crystal; space group; system; theory; result; experimental value
FeAs2O6; C2/m; T = 300 K; r2SCAN+U; "cubic forces at classical thermal displacements percent of harmonic 11; four phonon percent of heat carrying phonons scattering 4; tunnelling percent of conductivity 1"; -
Pb3Li14Rb2O14; Immm; n-type carriers; HSE06 + spin-orbit coupling; "Seebeck coefficient at 300 K (doping 1e+18 per cm³) -420 μV/K; Seebeck coefficient at 300 K (doping 1e+19 per cm³) -228 μV/K; Seebeck coefficient at 300 K (doping 1e+20 per cm³) -78 μV/K; Seebeck coefficient at 300 K (doping 1e+21 per cm³) -19 μV/K"; -
Ir2RhSc4; R-3m; -; PBEsol + spin-orbit coupling; "superconducting temperature at other mu star (0.10) 0.00 K; superconducting temperature at other mu star (0.16) 0.00 K"; -
In2Ca2O5; Ima2; holes; r2SCAN + spin-orbit coupling; "Seebeck coefficient at 600 K (doping 1e+18 per cm³) 619 μV/K; Seebeck coefficient at 600 K (doping 1e+19 per cm³) 421 μV/K; Seebeck coefficient at 600 K (doping 1e+20 per cm³) 223 μV/K; Seebeck coefficient at 600 K (doping 1e+21 per cm³) 48 μV/K"; -
wadsleyite (Mg2SiO4); -; -; HSE; "electronic permittivity 2.84; refractive index 1.68; birefringence 0.015; reflectance below the gap 0.065; electronic polarisability 6.10 Å³ per formula unit"; "refractive index 1.702 (beta, mean index of birefringent phase); Mg2SiO4 (forsterite, Pnma): size of the birefringence 0.035 (at 589 nm, gamma minus alpha)"
HfMgN2; R-3m; holes; r2SCAN + spin-orbit coupling; "Seebeck coefficient at 900 K (doping 1e+18 per cm³) 754 μV/K; Seebeck coefficient at 900 K (doping 1e+19 per cm³) 557 μV/K; Seebeck coefficient at 900 K (doping 1e+20 per cm³) 361 μV/K; Seebeck coefficient at 900 K (doping 1e+21 per cm³) 179 μV/K"; -
Zn3CaO4; Amm2; holes; r2SCAN + spin-orbit coupling; "highest power factor over relaxation time (300 K) 18 ×10¹⁰ W/(m K² s); highest power factor over relaxation time (600 K) 39 ×10¹⁰ W/(m K² s); highest power factor over relaxation time (900 K) 51 ×10¹⁰ W/(m K² s)"; -
Sr3BO3As; P63/mmc; -; r²SCAN; "rms displacement at 298 K (O, c) 0.115 Å; rms displacement at 298 K (O, perpendicular to c) 0.080 Å"; -